DFT results

| Formula | Functional | Remark | Decadic logarithm of k∞ in s⁻¹ at a temperature of 200 °C | Decadic logarithm of k∞ in s⁻¹ at a temperature of 300 °C | Decadic logarithm of k∞ in s⁻¹ at a temperature of 400 °C |
|---|---|---|---|---|---|
| gas-phase reaction PH2(NCO) → PH + HNCO | transition-state theory on PBE0-D3(BJ) | not checked against measurements; the products need a change of spin | -15.2 | -10.1 | -6.6 |
| gas-phase reaction Cd(OMe)2 → CdH(OMe) + HCHO | transition-state theory on PBE0-D3(BJ) | not checked against measurements | -3.2 | -0.4 | 1.7 |
| gas-phase reaction ZnMe(NiPr2) → ZnMe(NHiPr) + propene | transition-state theory on ωB97M-V//PBE0-D3(BJ) | not checked against measurements | -15.6 | -10.6 | -7.0 |
| gas-phase reaction InH2(OSiMe3) → InH + SiMe3(OH) | transition-state theory on CCSD(T)//PBE0-D3(BJ) | not checked against measurements | -6.7 | -3.1 | -0.6 |
| gas-phase reaction La(iBu)3 → LaH(iBu)2 + Me2C=CH2 | transition-state theory on CCSD(T)//PBE0-D3(BJ) | not checked against measurements; the saddle lies below the separated products | 5.6 | 7.1 | 8.1 |
| gas-phase reaction PH2(OiPr) → PH + iPrOH | transition-state theory on ωB97M-V//PBE0-D3(BJ) | not checked against measurements; the products need a change of spin | -15.7 | -10.6 | -7.0 |
| gas-phase reaction SiH3(NHtBu) → SiH3(NH2) + Me2C=CH2 | transition-state theory on ωB97M(2)//PBE0-D3(BJ) | not checked against measurements | -19.5 | -13.6 | -9.5 |
| gas-phase reaction W(OMe)6 → WH(OMe)5 + HCHO | transition-state theory on ωB97M(2)//PBE0-D3(BJ) | not checked against measurements | -13.1 | -8.4 | -5.2 |
| the gas-phase reaction ZnH(NMe2) → Zn + HNMe2 | transition-state theory on PBE0-D3(BJ) | not checked against measurements | -12.1 | -7.6 | -4.5 |
| gas-phase reaction Si(NHEt)(NMe2)3 → Si(NH2)(NMe2)3 + C2H4 | transition-state theory on CCSD(T)//PBE0-D3(BJ) | not checked against measurements | -19.0 | -13.3 | -9.4 |
| gas-phase reaction W(NMe2)5 → WH(NMe2)4 + MeN=CH2 | transition-state theory on PBE0-D3(BJ) | not checked against measurements | -1.8 | 0.9 | 2.8 |
| gas-phase reaction SiF3(NMe2) → SiHF3 + MeN=CH2 | transition-state theory on r²SCAN-D4//PBE0-D3(BJ) | not checked against measurements | -21.4 | -15.3 | -11.1 |
| gas-phase reaction WO(NMe2)4 → W(O)H(NMe2)3 + MeN=CH2 | transition-state theory on PBE0-D3(BJ) | not checked against measurements | -6.7 | -3.4 | -1.0 |
| gas-phase reaction Al(NiPr2)3 → AlH(NiPr2)2 + iPrN=CMe2 | transition-state theory on ωB97M(2)//PBE0-D3(BJ) | not checked against measurements | -3.2 | -0.4 | 1.6 |
| gas-phase reaction TeH(iPr) → TeH2 + propene | transition-state theory on PBE0-D3(BJ) | not checked against measurements | -6.7 | -3.0 | -0.4 |
| the gas-phase reaction SnH3(nPr) → SnH2 + C3H8 | transition-state theory on PBE0-D3(BJ) | not checked against measurements | -10.4 | -6.2 | -3.2 |